According to PBE0-D3(BJ), the gas-phase reaction Co(Me-amd)2 → Co(Me-amd)(CH3) + CH3NCNCH3 (Me-amd: N,N'-dimethylacetamidinate) (remark: not checked against measurements; a ground state's spin is unsure) has a reaction enthalpy at 298 K of 235.1 kJ/mol and a reaction entropy at 298 K and 1 bar of 206 J/(mol K).
At the ωB97X-D3(BJ) level, gaseous GeCl2 (name: germanium dichloride) shows a Ge-Cl distance (center to ligand) of 2.172 Å and a Cl-Ge-Cl angle of 99 degrees.
According to optB86b-vdW, a stack of α-In2Se3-type In2S3 (fourfold side down), α-In2Se3-type In2S3 (fourfold side up) and α-In2Se3-type In2S3 (fourfold side down) (bottom to top) in AbBcA BcAaB AbBcA stacking (stacking listed bottom to top, anions in uppercase) (remark: not checked against measurements) has a mean electrostatic potential at layer 2's atoms minus layer 1's (from the bottom) of 5.4 mV and a mean electrostatic potential at layer 3's atoms minus layer 2's (from the bottom) of -16.4 mV.
At the r2SCAN level, the complex formed by substitutional C on the N site and substitutional B on the Si site in β-trisilicon tetranitride (charge +2, C1 symmetry, local vibrational mode: the 3rd highest of 3) (remark: may lie within the host's longitudinal optical band) shows a share of the mode's kinetic energy (on the defect's B) of 0.20, a share of the mode's kinetic energy (on a nearby N, the higher in share of 2 such) of 0.16, a share of the mode's kinetic energy (on a nearby N, the lower in share of 2 such) of 0.09, a share of the mode's kinetic energy (on an N 1.48 Å from the defect's B) of 0.08, a share of the mode's kinetic energy (on a nearby Si) of 0.05 and a share of the mode's kinetic energy (on an N 1.47 Å from the defect's B) of 0.04.
At the r²SCAN+rVV10 level, MoCl5 adsorbed on bare Co(0001) (0.84 nm² cell) (remark: the adsorbed molecule has a nearly broken bond) shows a shortest distance from the molecule's Mo to the surface's Co of 2.64 Å, a shortest distance from the molecule's Cl to the surface's Co of 2.32 Å, an elongation of the molecule's most stretched Mo-Cl bond on adsorption of 22 % and a net Bader charge of the adsorbed molecule of -1.38 e.
At the rev-vdW-DF2 level, NbF2(ads) on NbSi2(10-12) with Si termination (remark: the surface itself rearranges) shows a net Bader charge on the adsorbate of 0.11 e, a work function change on adsorption (one adsorbate per 1.53 nm²) of 0.22 eV and a highest harmonic wavenumber of the adsorbate of 611 cm-1.
According to HSE06 on r²SCAN+rVV10 geometries, TiO2:Hf (α-PbO2 structure, 1 Hf_Ti in the 8-f.u. cell) (unstressed) (remark: the same calculation in r2SCAN+rVV10 missed its lab check; these methods wrongly put other TiO2 phases below rutile; the α-PbO2-type cell's phonons weren't tested) has an energy relative to the rutile phase of -20.8 meV per formula unit.
According to r²SCAN+rVV10, SiMe3(NMe2) adsorbed on bare monoclinic HfO2(-111) (associative (non-dissociative) adsorption at 0.76 nm⁻²) has a shortest bond from adsorbate N to surface Hf of 2.51 Å, a largest change in Si-N bond length on adsorption of 0.080 Å, a largest change in C-N bond length on adsorption of 0.040 Å and a largest change in Si-C bond length on adsorption of -0.010 Å.
At the r2SCAN level, the γ-line for a rigid shift of 1/3[2-1-10] on the (0001) plane of GaAs (gallium monoarsenide) [P6_3mc] (shuffle set) (remark: not checked against measurements) shows a unstable stacking fault energy (relaxed only along the normal) of 1362 mJ/m², a fraction of the slip at the energy's maximum (relaxed only along the normal) of 0.5 and a greatest restoring stress (relaxed only along the normal) of 11.42 GPa.
According to rev-vdW-DF2, Al(N(CH3)3) adsorbed on Al/Sc-terminated Al3Sc(111) (remark: this method missed its lab check) has a formation energy (against Al(s), CH4(g), NH3(g) and H2(g)) of 1.62 eV.
At the HISS level, an interstitial Au atom in alpha-quartz silicon(IV) oxide (net spin moment: 0 μB for charge +1, 1 μB for charge 0) (remark: one charge is never the lowest (negative U); such barriers missed their lab check, and real ones can be far lower) shows a Marcus capture barrier (electron capture at charge +1) of 0.12 eV and a Marcus capture barrier (hole capture at charge 0) of 2.14 eV.
At the RPBE level, the Σ9 (221)[1-10] symmetric tilt grain boundary in rock-salt TaC (remark: not checked against measurements) shows a grain boundary energy of 2.191 J/m².
At the PW6B95-D3(BJ)//ωB97X-D3(BJ) level, the reactant complex of the gas-phase protolysis RhCp(CO)2 + HCOOH → Rh(HCOO)(CO)2 + CpH (singlet spin state) (remark: not checked against measurements) shows an enthalpy at 298 K relative to the separated reactants of -25.5 kJ/mol.
According to a mean-field microkinetic model on optB88-vdW//rev-vdW-DF2 (worse than guessing on published processes), thermal ALD of Ir on Ir(111) from IrCl(CO)3, then H2 (doses: 10 Pa for 2 s then 100 Pa for 10 s, with 5 s purges) (remark: this model missed its lab check; the model has no sink for the precursor's carbon, so any that stays limits growth; self-limited growth) has a net Ir growth per cycle (100 °C) of 0.56 atoms/nm² and a net Ir growth per cycle (200 °C) of 10 atoms/nm².
According to ωB97M-V//ωB97X-D3(BJ), the gas-phase dissociative ionization e⁻ + MgMe2 → MgMe⁺ + CH3 + 2 e⁻ (remark: not checked against measurements) has a thermochemical threshold energy at 0 K of 9.34 eV.
At the transition-state theory on rev-vdW-DF2//r²SCAN+rVV10 level, the reaction Hf(NO3)4 → HfN4O12* (with its ring open) at a full inhibitor layer of aniline (bound by aniline → C6H6N* + ½ H2; 1.9 per nm²), less one molecule per cell, on clean Ru(0001) surface (A = 1.57 nm², P = 10 Pa) (remark: not checked against measurements; from a constrained structure, not a true saddle; with estimated vibrations) shows a log10 of the reaction probability per collision (250 °C) of 0.0.
At the HSE06 on r²SCAN+rVV10 geometries level, polar orthorhombic (Pca21) ZrO2 with Y on 3.12% of the cation sites and F on 1.56% of the anion sites (stress-free, one SQS (Zr31YO63F), homogeneous switching, polar layers become spacers and spacers become polar) shows a calculated band gap (at the transition state) of 5.78 eV.
At the HSE06 level, substitutional Mn on the Si site in zincblende SiGe [F-43m] (alloy with ordered site occupancy, spin-only moment 4 μ_B at charge state -1, 5 μ_B at charge state -2) shows a mass-weighted displacement ΔQ between the charge states (-1/-2) of 1.83 amu^½ Å and a largest displacement of an atom between the charge states (-1/-2) of 0.09 Å.
At the rev-vdW-DF2 level, the band of the O-H stretch of OH bonded to two Al (one mode per cell) at the reacting site after the step O-H* + MoOCl4 → O-MoOCl3* + HCl on (0001)-oriented α-Al2O3 with a hydroxylated surface (15.3 bridging OH sites/nm²) (in-plane cell area of 1.4 nm²) (remark: not checked against measurements; the product may have lower forms) shows an infrared intensity (per cell, field normal to the surface) of 9.2 km/mol.
At the B3LYP-D4/C-PCM level, the fourth transition state in the aqueous cleavage of the Y-O bond of Y(OH)2(H2O)-OY(OH)2(H2O) (a cluster model of Y2O3) by H3PO4 (3 further explicit waters, etchant at 1 mol/L, a path on which the metal first binds the new group; at this point: H transfer) shows a Y-O distance (bond to the leaving group) of 2.303 Å and a magnitude of the imaginary frequency of 419 cm-1.
According to PBEsol + Landauer transport, the Σ3 asymmetric tilt grain boundary with (552) and (112) boundary planes about the [1-10] axis in CsCl-type RuAl (remark: the same calculation in r2SCAN missed its lab check on pure metals' clean boundaries; its magnetic state is unsure) has a specific resistance of one spin channel alone (spin up) of 3.03 fΩ m² and a specific resistance of one spin channel alone (spin down) of 3.03 fΩ m².
At the ωB97M-V//ωB97X-D3(BJ) level, the gas-phase dissociative ionization e⁻ + Hf(NEt2) → Hf⁺ + NEt2 + 2 e⁻ (remark: not checked against measurements; spin-contaminated; an atom's spin-orbit lowering may be too small) shows a thermochemical threshold energy at 0 K of 10.28 eV.
At the PBEsol at r²SCAN's lattice level, Pt on Si's site next to interstitial H in diamond cubic Si [Fd-3m] (charge +1, Cs symmetry, local vibrational mode: the highest of 2, mainly a stretch of Pt-H) (remark: the structure may be metastable in r2SCAN; may depend on the cell's size and k-points) shows a harmonic wavenumber of 1739 cm-1.
According to transition-state theory on HSE06-D3(BJ)//r²SCAN+rVV10, the reaction O-H* + MoO2Cl2 → O-MoO2Cl* + HCl at a full inhibitor layer of butanethiol (bound by BuSH + OH* → C4H9S* + H2O; 3.1 per nm²) on amorphous Ta2O5 with 4.7 OH per nm² (1.27 nm² cell, gas at 10 Pa) (remark: not checked against measurements; one patch of a glass that a learned potential made; the slab has a lower form; with estimated vibrations) has a log10 of the net rate per site in s⁻¹, ignoring competing reactions (250 °C) of -0.6, a log10 of the net rate per site in s⁻¹, ignoring competing reactions (400 °C) of -0.9 and a log10 of the net rate per site in s⁻¹, ignoring competing reactions (550 °C) of -1.0.